Relaxed structures from a DFT study of interstitial O near the interface of amorphous SiO2 on amorphous InGaZnO4

They can include metastable forms and reference structures, such as a clean host or a free molecule. Learned potentials proposed many of the starting structures, and made any amorphous part.

A periodic cell (Ga20In20O151Si35Zn20, charge -2), relaxed in HSE06:
246
Lattice="11 0 0 0 11 0 0 0 26.3236" pbc="T T T"
Si 9.345 10.057 0.1
O 7.676 9.977 0.236
O 9.829 0.53 0.344
O 6.803 1.923 0.455
O 4.691 3.752 0.575
Zn 0.466 5.823 0.629
O 1.534 7.567 0.574
Zn 8.938 2.135 0.665
Ga 6.334 0.185 0.758
O 2.161 2.564 0.785
In 5.39 5.804 0.921
O 9.567 6.032 1.015
O 6.744 7.373 1.042
O 2.938 10.619 1.08
O 9.987 8.999 1.164
In 8.646 7.531 1.984
Zn 2.918 3.971 2.088
Ga 0.755 8.666 2.078
O 9.081 3.224 2.232
In 2.004 1.053 2.297
O 1.035 4.814 2.256
O 5.876 10.809 2.467
O 4.293 5.443 2.676
Zn 4.274 9.532 2.737
Ga 10.7 3.666 2.934
O 0.725 10.417 2.901
O 2.43 8.469 3.029
O 5.975 2.875 3.209
O 10.71 7.51 3.197
O 0.505 2.095 3.402
Zn 7.846 2.543 3.55
O 3.162 2.593 3.486
O 8.018 8.517 3.66
O 3.369 10.962 3.7
Ga 5.524 4.542 3.816
Zn 3.591 7.042 3.774
Zn 7.304 10.286 3.858
O 6.984 5.645 3.988
O 8.534 0.808 4.12
In 4.994 1.253 4.068
Zn 0.626 6.031 4.133
O 5.053 8.275 4.156
Ga 1.923 9.882 4.358
In 10.584 0.66 4.625
O 10.307 4.545 4.565
Zn 6.728 7.423 4.909
In 9.716 8.34 4.942
O 2.372 6.157 4.96
Ga 2.545 2.26 5.218
O 6.138 10.957 5.296
O 0.184 9.744 5.383
O 1.656 0.707 5.541
O 4.743 4.633 5.485
In 8.346 4.936 5.495
O 7.322 3.121 5.576
O 2.769 9.039 5.793
Zn 4.918 9.335 5.921
O 4.23 1.94 5.964
O 8.57 6.91 5.965
O 0.146 7.102 6.122
O 8.674 9.817 6.173
O 9.994 1.824 6.29
O 1.841 3.612 6.294
Ga 3.124 5.026 6.326
In 7.861 1.064 6.357
Zn 10.836 3.622 6.357
Ga 1.862 7.606 6.532
Ga 5.651 3.587 6.76
O 6.236 8.065 6.857
In 2.109 10.562 7.302
O 9.5 4.782 7.353
Zn 10.252 9.765 7.403
O 2.902 6.421 7.466
Ga 9.966 6.676 7.535
O 6.13 2 7.631
O 4.288 10.23 7.595
Ga 4.584 1.043 7.717
O 6.663 4.961 7.665
Ga 7.614 9.089 7.652
O 3.982 3.981 7.931
O 7.576 10.915 8.141
O 1.567 8.688 8.207
O 0.317 0.013 8.346
O 2.82 1.301 8.322
Zn 10.375 1.669 8.32
O 9.271 8.267 8.305
Ga 2.428 3.072 8.505
Zn 5.93 6.852 8.476
O 8.585 2.278 8.568
Ga 7.956 4.005 8.634
O 0.595 3.27 8.765
O 0.318 6.228 8.83
Ga 7.013 1.28 9.349
In 2.286 6.985 9.405
O 4.352 7.643 9.499
O 6.848 8.776 9.474
Ga 10.764 4.695 9.632
O 5.133 0.676 9.739
In 4.841 9.607 9.665
Zn 4.897 4.098 9.824
O 6.654 3.231 9.923
O 8.936 4.896 9.956
Zn 0.947 9.633 9.957
O 3.191 3.042 10.294
O 6.261 6.045 10.452
O 3.442 5.589 10.588
In 8.405 9.455 10.666
O 2.887 10.102 10.72
O 10.309 10.298 10.753
In 3.217 1.102 10.937
O 7.754 0.635 11.001
O 1.399 7.995 11.116
Ga 7.928 5.84 11.221
O 0.535 4.955 11.312
Ga 4.751 6.721 11.298
O 9.798 2.504 11.401
Zn 2.374 4.276 11.529
O 9.016 7.26 11.621
Ga 10.576 0.859 11.738
In 7.755 2.722 11.71
O 1.298 1.51 11.922
O 4.735 8.434 12.079
In 0.162 6.867 12.343
O 5.76 2.514 12.374
Zn 10.594 3.803 12.599
O 7.625 4.654 12.593
O 7.514 9.367 12.589
In 2.704 8.912 12.691
O 3.642 1.129 13.036
Zn 7.9 0.232 13.137
O 4.567 5.662 13.081
O 9.945 0.003 13.314
O 2.199 6.835 13.401
Si 5.155 1.516 13.528
O 2.444 4.14 13.465
Zn 8.521 7.944 13.47
Ga 5.784 9.18 13.48
O 5.958 0.098 13.593
O 10.274 5.464 13.655
O 10.406 8.359 13.67
O 1.381 10.107 13.757
In 1.905 1.982 13.929
O 8.239 2.046 13.896
In 5.981 4.187 13.882
Si 3.12 5.587 13.891
O 10.872 2.631 14.122
Si 10.831 9.862 14.092
O 6.753 7.827 14.444
O 4.116 9.211 14.5
O 5.158 2.492 14.791
Si 9.446 2.474 14.89
Si 9.766 5.381 15.182
O 9.071 3.955 15.469
O 6.345 5.338 15.479
O 3.41 5.613 15.488
O 8.696 6.582 15.45
Si 7.059 6.729 15.616
O 10.348 10.007 15.65
O 2.136 1.952 15.912
Si 4.098 9.685 16.053
O 9.682 1.508 16.165
O 0.033 5.566 16.16
O 5.388 10.631 16.261
O 2.772 10.473 16.515
O 7.905 10.701 16.567
Si 9.498 10.974 16.615
Si 3.613 5.103 17.007
Si 2.503 0.974 17.099
O 4.441 3.742 17.079
O 6.705 7.354 17.065
O 4.294 8.457 17.072
Si 6.519 0.183 17.244
O 6.347 1.785 17.419
O 2.124 4.909 17.646
Si 0.6 5.441 17.645
Si 4.984 2.511 17.936
Si 5.302 7.481 17.856
O 3.81 1.407 17.971
O 4.459 6.115 17.954
O 9.999 10.731 18.13
O 1.322 0.927 18.204
O 0.577 6.939 18.279
O 10.639 4.488 18.542
O 6.41 10.543 18.728
Si 10.979 0.657 19.017
O 10.145 2.01 19.316
O 5.752 8.06 19.312
O 5.334 3.042 19.437
O 2.611 8.079 19.589
Si 1.178 7.332 19.709
Si 10.378 3.517 19.802
Si 5.869 9.585 19.886
O 4.35 9.925 20.348
O 0.332 10.952 20.421
O 3.118 3.905 20.539
O 1.404 5.983 20.55
O 0.188 8.33 20.505
Si 4.707 3.773 20.711
O 9.118 4.014 20.709
O 0.656 3.502 20.778
O 5.241 5.293 20.887
Si 3.349 8.776 20.857
Si 1.793 4.553 21.158
O 6.763 9.767 21.205
Si 0.637 9.663 21.323
O 4.075 7.612 21.726
O 2.202 9.515 21.716
O 5.017 2.937 22.053
Si 5.038 6.365 22.077
Si 8.846 3.92 22.302
O 6.519 6.892 22.369
O 7.577 2.977 22.59
O 1.934 4.799 22.741
O 10.872 9.771 22.718
Si 6.827 10.312 22.743
O 8.937 8.011 22.796
O 6.119 0.761 22.901
Si 6.149 2.36 23.043
O 8.573 5.39 22.957
O 8.407 10.59 23.02
O 10.176 3.406 23.052
Si 7.889 6.854 23.184
O 4.392 5.583 23.366
Si 9.465 9.436 23.391
O 6.264 9.221 23.756
Si 2.925 5.157 23.956
O 5.802 2.809 24.556
Si 10.606 3.479 24.619
O 2.409 6.481 24.751
O 7.635 6.894 24.783
O 0.789 2.409 24.856
O 2.963 3.811 24.866
O 9.672 9.379 24.979
O 3.035 1.02 25.148
O 10.933 4.982 25.171
O 2.837 9.22 25.197
O 9.199 3.204 25.401
Si 2.283 2.449 25.5
In 6.287 8.476 25.641
In 8.721 5.289 25.678
Si 2.756 7.691 25.797
Si 3.43 10.599 25.887
O 5.07 10.404 25.966
Si 5.997 3.207 26.12
O 6.886 4.571 26.272
O 4.3 7.376 26.285

A periodic cell (Ga20In20O151Si35Zn20, charge -2), relaxed in HSE06:
246
Lattice="11 0 0 0 11 0 0 0 26.3236" pbc="T T T"
O 7.633 9.991 0.148
Si 9.32 10.079 0.074
O 9.765 0.562 0.316
O 6.736 1.92 0.399
O 1.581 7.532 0.543
Zn 8.873 2.156 0.625
O 4.663 3.795 0.555
Zn 0.479 5.829 0.622
Ga 6.299 0.184 0.734
O 2.202 2.536 0.726
O 2.215 10.514 0.808
In 5.438 5.822 0.959
O 9.579 6.078 1.023
O 6.75 7.435 1.109
O 9.998 9.072 1.168
Zn 3.018 3.918 2.015
In 8.697 7.606 1.986
Ga 0.938 8.737 1.987
In 1.959 1.041 2.214
O 9.075 3.241 2.181
O 1.085 4.777 2.212
O 6.08 10.799 2.479
O 4.359 5.43 2.693
Zn 4.643 9.441 2.83
Ga 10.704 3.656 2.884
O 2.666 8.499 2.902
O 10.907 7.535 3.128
O 0.779 10.334 3.085
O 6.017 2.888 3.177
O 0.48 2.056 3.304
O 3.181 2.549 3.431
O 3.524 10.963 3.371
Zn 7.894 2.551 3.533
O 8.175 8.562 3.739
Ga 5.602 4.547 3.844
Zn 3.669 7.022 3.753
Zn 7.419 10.326 3.942
In 5.048 1.262 4.034
O 7.057 5.664 4.003
Zn 0.776 5.963 3.977
O 8.605 0.848 4.199
O 5.156 8.2 4.244
Ga 2.216 9.92 4.228
O 10.318 4.61 4.466
In 10.674 0.648 4.638
O 2.432 6.208 4.947
In 9.932 8.231 4.888
Zn 6.831 7.429 4.97
Ga 2.605 2.271 5.181
O 6.074 10.884 5.233
O 1.82 0.615 5.416
O 7.366 3.134 5.521
O 4.806 4.633 5.487
In 8.372 4.966 5.529
O 10.928 9.82 5.641
O 2.766 9.055 5.736
O 4.284 1.94 5.953
O 8.622 6.986 5.975
Zn 5.014 9.328 5.994
O 1.856 3.665 6.09
O 0.198 7.036 6.13
O 10.2 1.93 6.246
Zn 10.925 3.748 6.246
Ga 3.166 5.022 6.324
In 8.002 1.286 6.38
Ga 1.903 7.593 6.496
O 8.415 10.302 6.737
Ga 5.602 3.512 6.807
O 6.261 8.026 6.941
O 9.552 4.762 7.305
In 2.123 10.565 7.284
O 2.881 6.408 7.477
Zn 10.211 9.905 7.502
O 6.221 1.839 7.612
O 6.749 4.799 7.644
Ga 10.004 6.673 7.56
O 4.274 10.227 7.615
Ga 7.616 8.968 7.741
Ga 4.603 1.033 7.762
O 3.966 3.969 7.822
Zn 10.568 1.77 8.249
O 1.593 8.695 8.167
O 9.329 8.312 8.258
O 0.428 0.073 8.408
O 2.851 1.351 8.355
O 8.63 1.99 8.416
Ga 2.548 3.149 8.635
Ga 8.002 3.789 8.619
Zn 5.995 6.564 8.577
O 0.708 3.344 8.787
O 0.251 6.256 8.9
O 7.048 10.043 9.222
In 2.228 7.074 9.394
O 4.494 7.62 9.478
Ga 7.026 1.068 9.597
Ga 10.758 4.689 9.706
In 4.854 9.598 9.688
O 5.094 0.713 9.804
O 7.37 7.361 9.786
O 6.856 2.974 9.916
O 8.904 4.764 9.925
Zn 0.927 9.684 9.984
O 3.279 3.093 10.407
Zn 5.171 3.666 10.555
O 5.89 5.479 10.587
In 8.482 8.957 10.609
O 10.165 10.196 10.615
O 2.919 10.051 10.678
O 3.098 5.86 10.758
In 3.104 1.069 10.885
Ga 7.795 5.933 10.99
O 7.988 0.823 11.178
O 1.311 8.099 11.166
O 0.524 4.954 11.346
Ga 4.655 6.664 11.278
O 9.963 2.594 11.379
Ga 10.341 0.787 11.568
Zn 2.386 4.335 11.609
O 9.108 7.128 11.726
O 1.188 1.214 11.819
In 7.947 2.873 11.805
O 4.727 8.405 12.051
O 5.718 2.594 12.244
In 0.179 6.831 12.383
O 7.579 4.79 12.543
O 7.48 9.282 12.492
Zn 10.853 3.745 12.721
In 2.684 8.887 12.684
O 3.611 1.177 12.96
Zn 7.87 0.181 13.056
O 4.481 5.682 13.122
O 9.901 10.954 13.25
Si 5.135 1.569 13.421
Ga 5.777 9.174 13.43
O 5.924 0.129 13.46
O 2.298 4.248 13.51
O 2.15 6.94 13.496
Zn 8.51 7.888 13.484
O 10.332 5.404 13.695
O 10.41 8.347 13.71
O 1.344 10.172 13.835
In 1.707 1.395 13.892
O 8.244 2.052 13.874
In 5.965 4.29 13.852
Si 3.033 5.635 13.938
Si 10.763 9.859 14.096
O 10.886 2.493 14.183
O 6.756 7.911 14.521
O 4.095 9.251 14.462
O 5.244 2.528 14.687
Si 9.427 2.448 14.906
Si 9.773 5.363 15.189
O 8.693 6.571 15.414
O 9.082 3.937 15.477
O 6.314 5.391 15.487
O 3.363 5.683 15.533
Si 7.066 6.76 15.642
O 10.284 10.037 15.646
O 2.192 1.786 15.799
Si 4.101 9.649 16.039
O 9.58 1.503 16.209
O 0.02 5.573 16.185
O 5.355 10.643 16.242
O 2.769 10.367 16.594
O 7.854 10.657 16.632
Si 9.435 10.965 16.647
O 4.386 3.735 17.031
Si 3.593 5.123 17.021
O 4.365 8.394 17.006
Si 2.498 0.908 17.075
O 6.769 7.317 17.136
Si 6.463 0.184 17.259
O 6.308 1.79 17.4
O 2.115 4.939 17.695
Si 0.582 5.444 17.663
Si 4.941 2.518 17.902
Si 5.336 7.451 17.871
O 3.779 1.401 17.957
O 4.482 6.09 17.986
O 1.283 0.944 18.145
O 9.979 10.709 18.146
O 0.509 6.94 18.299
O 10.628 4.468 18.539
O 6.315 10.575 18.756
Si 10.971 0.654 18.997
O 10.123 1.993 19.319
O 5.723 8.075 19.33
O 5.294 3.07 19.395
O 2.542 8.061 19.606
Si 1.097 7.335 19.729
Si 10.371 3.499 19.796
Si 5.798 9.598 19.909
O 4.27 9.911 20.363
O 0.378 10.964 20.394
O 3.119 4.016 20.512
O 0.112 8.351 20.509
O 1.29 5.993 20.591
Si 4.702 3.816 20.674
O 9.117 4.018 20.699
O 0.666 3.47 20.755
O 5.303 5.309 20.874
Si 3.286 8.749 20.873
Si 1.758 4.565 21.145
Si 0.594 9.676 21.318
O 6.668 9.786 21.251
O 4.03 7.582 21.719
O 2.141 9.466 21.756
O 4.989 2.958 22.01
Si 5.027 6.363 22.065
Si 8.824 3.93 22.284
O 6.474 6.949 22.417
O 7.556 2.981 22.558
O 1.902 4.767 22.733
O 10.784 9.842 22.681
O 8.896 8.023 22.81
Si 6.727 10.338 22.788
O 6.057 0.804 22.93
O 8.53 5.398 22.938
Si 6.114 2.404 23.019
O 10.158 3.428 23.037
O 8.309 10.581 23.081
Si 7.861 6.856 23.197
O 4.383 5.538 23.325
Si 9.412 9.456 23.392
O 6.101 9.308 23.832
Si 2.932 5.087 23.921
O 5.783 2.903 24.522
Si 10.577 3.486 24.606
O 0.749 2.404 24.846
O 2.981 3.72 24.79
O 2.421 6.382 24.761
O 7.611 6.896 24.802
O 9.682 9.383 24.971
O 3.001 0.962 25.081
O 2.866 9.116 25.085
O 10.909 4.981 25.179
Si 2.264 2.395 25.44
O 9.156 3.225 25.368
In 8.72 5.304 25.704
Si 2.79 7.621 25.748
In 6.236 8.46 25.659
Si 3.209 10.526 25.873
Si 5.963 3.237 26.098
O 4.341 7.323 26.235
O 6.889 4.574 26.314
O 4.817 10.362 26.28

A periodic cell (Ga20In20O150Si35Zn20), relaxed in r2SCAN:
245
Lattice="11 0 0 0 11 0 0 0 26.3236" pbc="T T T"
Si 9.326 10.097 0.08
O 7.634 9.975 0.199
O 4.705 10.27 0.15
O 9.79 0.565 0.403
O 6.71 1.877 0.392
Zn 0.489 5.741 0.51
O 1.558 7.448 0.513
Zn 8.829 2.139 0.561
O 4.631 3.736 0.572
O 2.109 2.505 0.712
Ga 6.268 0.147 0.752
O 2.038 10.416 0.836
O 9.597 6.003 0.919
In 5.406 5.78 0.95
O 6.666 7.443 1.142
O 10.052 9.054 1.121
In 8.702 7.561 1.799
Ga 0.903 8.739 1.868
Zn 2.97 3.873 1.966
O 9.026 3.291 2.084
In 1.833 1.03 2.208
O 1.046 4.729 2.169
O 6.022 10.793 2.521
Zn 4.533 9.41 2.608
O 4.245 5.413 2.681
Ga 10.644 3.631 2.835
O 2.651 8.469 2.819
O 10.915 7.495 3.078
O 5.941 2.831 3.158
O 0.65 10.231 3.198
O 3.459 10.945 3.334
O 0.391 2.038 3.356
O 3.082 2.539 3.439
Zn 7.82 2.579 3.366
O 8.163 8.598 3.504
Zn 3.588 6.996 3.731
Ga 5.486 4.489 3.782
O 6.982 5.596 3.8
Zn 0.773 5.913 3.82
Zn 7.459 10.349 3.811
In 5.031 1.172 4.029
O 8.526 0.939 4.133
Ga 2.212 9.845 4.149
O 5.037 8.285 4.221
Zn 6.744 7.447 4.389
O 10.28 4.6 4.456
In 10.566 0.576 4.66
In 9.895 8.226 4.753
O 2.341 6.137 4.956
Ga 2.48 2.177 5.153
O 1.643 0.527 5.42
In 8.315 5.074 5.389
O 6.298 10.878 5.357
O 4.729 4.578 5.458
O 7.248 3.248 5.571
O 2.496 8.997 5.715
O 8.275 7.218 5.783
O 4.175 1.801 5.882
O 9.899 9.927 5.894
Zn 5.139 9.281 6.002
Zn 10.817 3.656 6.188
O 0.063 7.044 6.153
In 7.891 1.314 6.266
O 10.057 1.877 6.276
O 1.819 3.534 6.298
Ga 3.124 4.952 6.309
Ga 1.846 7.456 6.459
Ga 5.656 3.568 6.753
O 5.998 7.844 7.071
O 9.423 4.779 7.228
Ga 7.726 8.296 7.323
In 2.038 10.471 7.274
O 2.973 6.384 7.452
O 4.22 10.143 7.529
Ga 4.506 0.978 7.617
O 6.12 1.859 7.581
O 6.612 4.923 7.706
Ga 10.212 6.428 7.697
Zn 10.356 9.416 7.741
O 3.984 3.885 7.891
O 2.765 1.235 8.248
O 1.412 8.556 8.166
O 7.519 10.025 8.243
Zn 10.362 1.577 8.256
O 9.253 7.895 8.314
O 8.476 2.143 8.412
O 0.306 10.924 8.419
Ga 2.366 3.004 8.45
Zn 5.632 6.558 8.47
Ga 7.98 3.99 8.596
O 0.539 3.096 8.832
O 0.496 5.91 8.891
Ga 6.856 1.413 9.388
In 2.31 6.927 9.429
O 6.977 9.212 9.433
O 4.334 7.648 9.558
In 4.76 9.617 9.63
O 5.083 0.685 9.671
Zn 4.842 4.044 9.823
Ga 10.802 4.454 9.834
O 6.649 3.272 9.914
O 8.979 4.886 9.907
Zn 1.012 9.677 10.046
O 3.142 3.027 10.247
O 6.353 6.239 10.451
O 3.568 5.529 10.599
O 2.881 10.12 10.731
O 10.39 10.379 10.844
O 7.742 0.703 10.868
In 8.467 9.637 10.893
In 3.193 1.124 10.981
O 1.427 7.994 11.105
Ga 7.986 5.87 11.204
O 9.828 2.602 11.404
O 0.591 4.944 11.427
Ga 4.813 6.732 11.376
Zn 2.436 4.258 11.567
O 9.031 7.328 11.634
Ga 10.621 0.957 11.804
In 7.769 2.688 11.782
O 1.323 1.625 11.984
O 4.799 8.507 12.071
O 5.749 2.501 12.351
In 0.186 6.909 12.379
O 7.633 4.666 12.562
Zn 10.599 3.86 12.717
In 2.742 8.936 12.746
O 7.596 9.473 12.769
O 3.65 1.097 13.067
O 4.608 5.731 13.116
O 9.955 0.086 13.37
O 2.221 6.865 13.415
Si 5.153 1.536 13.546
O 2.506 4.165 13.498
Zn 8.541 7.913 13.536
Ga 5.789 9.209 13.54
Zn 7.946 0.233 13.616
O 5.979 0.134 13.683
O 10.21 5.542 13.67
O 10.425 8.419 13.681
O 1.396 10.181 13.751
In 6.01 4.224 13.907
Si 3.152 5.626 13.931
In 1.942 2.023 14.002
O 8.246 2.124 13.982
Si 10.855 9.918 14.123
O 10.883 2.678 14.194
O 6.714 7.791 14.415
O 4.107 9.214 14.53
O 5.145 2.54 14.788
Si 9.467 2.553 14.991
Si 9.764 5.469 15.224
O 9.088 4.037 15.542
O 6.387 5.329 15.536
O 3.445 5.662 15.519
O 8.687 6.672 15.487
Si 7.033 6.758 15.648
O 10.37 10.059 15.678
O 2.152 2.039 15.977
O 0.076 5.663 16.129
Si 4.064 9.691 16.097
O 9.684 1.553 16.235
O 5.389 10.589 16.302
O 2.751 10.528 16.504
O 7.904 10.729 16.523
Si 9.503 0.003 16.659
Si 3.614 5.112 17.038
Si 2.496 1.015 17.143
O 4.427 3.739 17.072
O 6.645 7.432 17.06
O 4.204 8.457 17.118
Si 6.52 0.175 17.273
O 6.34 1.779 17.407
Si 0.599 5.496 17.637
O 2.115 4.936 17.651
Si 4.99 2.524 17.947
Si 5.255 7.505 17.893
O 3.815 1.414 18.016
O 4.47 6.106 17.996
O 1.287 0.964 18.213
O 9.971 10.74 18.174
O 0.567 6.985 18.281
O 10.599 4.529 18.472
O 6.444 10.541 18.763
Si 10.944 0.709 19.04
O 10.073 2.053 19.278
O 5.724 8.075 19.344
O 5.373 3.09 19.424
O 2.592 8.087 19.618
Si 10.344 3.564 19.745
Si 1.138 7.376 19.726
Si 5.845 9.6 19.923
O 3.127 4.04 20.4
O 4.317 9.953 20.351
O 0.315 0.039 20.452
O 0.149 8.405 20.486
O 1.306 6.025 20.588
O 0.663 3.502 20.667
Si 4.703 3.853 20.662
O 9.107 4.106 20.665
O 5.286 5.353 20.878
Si 3.318 8.805 20.885
Si 1.775 4.57 21.081
Si 0.603 9.724 21.327
O 6.698 9.746 21.278
O 2.164 9.55 21.735
O 4.041 7.638 21.764
O 4.922 3.001 22.019
Si 5.017 6.391 22.089
Si 8.807 3.951 22.248
O 7.506 3.039 22.504
O 6.472 6.963 22.451
O 1.937 4.684 22.677
O 10.801 9.838 22.701
O 8.891 8.04 22.822
Si 6.724 10.361 22.794
O 6.046 0.828 22.852
Si 6.08 2.426 22.982
O 10.142 3.38 22.957
O 8.546 5.399 22.993
O 8.306 10.61 23.095
Si 7.864 6.87 23.219
O 4.381 5.536 23.34
Si 9.412 9.479 23.391
Si 2.925 5.029 23.893
O 6.061 9.387 23.879
O 5.755 2.871 24.508
Si 10.566 3.387 24.527
O 2.363 6.32 24.715
O 0.736 2.298 24.768
O 2.961 3.664 24.783
O 7.611 6.909 24.83
O 9.672 9.42 24.973
O 10.919 4.87 25.119
O 2.821 9.067 25.1
O 2.981 0.891 25.157
O 9.124 3.125 25.269
Si 2.226 2.341 25.422
In 8.705 5.212 25.606
In 6.198 8.422 25.648
Si 2.757 7.544 25.708
Si 3.118 10.449 25.936
Si 5.928 3.197 26.083
O 4.312 7.254 26.181
O 6.867 4.53 26.295
